Computed values

orthorhombic K2Cu2Br5 (#46) by r2SCAN+rVV10 → magnetic moment 0.07 μ_B/atom
trigonal Sr3Al2SnO9 (#164) by DFT-r2SCAN → magnetic moment 0.13 μ_B/atom
orthorhombic K2AgCuCl5 (#36) by r2SCAN+U+rVV10 → magnetic moment 0.00 μ_B/atom
rhombohedral Ce2BiI2 (#166) by r2SCAN+rVV10 → magnetic moment 0.00 μ_B/atom
LaVSb3 (Pbcm) by r2SCAN+rVV10 → magnetic moment 0.00 μ_B/atom
monoclinic Cr2Pd8Cu (#12) by DFT-r2SCAN → magnetic moment 0.00 μ_B/atom
La2CoPt3Ge4 (P-4m2) by DFT-r2SCAN → magnetic moment 0.00 μ_B/atom
cubic CeAu2Cd (#225) by DFT-r2SCAN → magnetic moment 0.29 μ_B/atom
monoclinic Ti5Co2 (#15) by DFT-r2SCAN → magnetic moment 0.00 μ_B/atom
ZrFe4As2 (P42/mnm) by DFT-r2SCAN → magnetic moment 1.41 μ_B/atom
cubic Li2EuPb (#225) by DFT-r2SCAN → magnetic moment 0.00 μ_B/atom
monoclinic RbCePdTe3 (#11) by r2SCAN+rVV10 → magnetic moment 0.00 μ_B/atom
trigonal Ag2CrS2F (#164) by DFT-r2SCAN → magnetic moment 0.00 μ_B/atom
monoclinic Rb2NaUSe4 (#10) by r2SCAN+rVV10 → magnetic moment 0.00 μ_B/atom
tetragonal InTiIrO6 (#102) by DFT-r2SCAN → magnetic moment 0.00 μ_B/atom
monoclinic Na2PaMoO6 (#12) by DFT-r2SCAN → magnetic moment 0.00 μ_B/atom
orthorhombic MnPd2Zn (#47) by DFT-r2SCAN → magnetic moment 0.00 μ_B/atom
tetragonal VRh6Sn (#123) by DFT-r2SCAN → magnetic moment 0.00 μ_B/atom
monoclinic Mg2CrTiN4 (#10) by DFT-r2SCAN → magnetic moment 0.25 μ_B/atom
rhombohedral Na4Np3TaN8 (#166) by DFT-r2SCAN → magnetic moment 0.38 μ_B/atom
orthorhombic ZrNi5Pt6 (#65) by DFT-r2SCAN → magnetic moment 0.43 μ_B/atom
MnPt9Zn2 (P4/mmm) by DFT-r2SCAN → magnetic moment 0.34 μ_B/atom
hexagonal Sc3Mn3Ge2Si (#189) by DFT-r2SCAN → magnetic moment 0.00 μ_B/atom
trigonal Rb3PbMn2F9 (#164) by r2SCAN+U → magnetic moment 0.00 μ_B/atom
BaMnGe (P4/nmm) by DFT-r2SCAN → magnetic moment 0.00 μ_B/atom
triclinic C16H18CuO10 (#2) by r2SCAN+rVV10 → magnetic moment 0.02 μ_B/atom
rhombohedral Sr2ScTeO6 (#148) by DFT-r2SCAN → magnetic moment 0.00 μ_B/atom
monoclinic V2OF4 (#15) by r2SCAN+U → magnetic moment 0.00 μ_B/atom
tetragonal NiFeTeO6 (#102) by r2SCAN+U → magnetic moment 0.00 μ_B/atom
monoclinic PbV4Se8 (#12) by DFT-r2SCAN → magnetic moment 0.46 μ_B/atom
rhombohedral InV4Se8 (#166) by DFT-r2SCAN → magnetic moment 0.00 μ_B/atom
monoclinic Nb3Mn8Al (#8) by DFT-r2SCAN → magnetic moment 0.00 μ_B/atom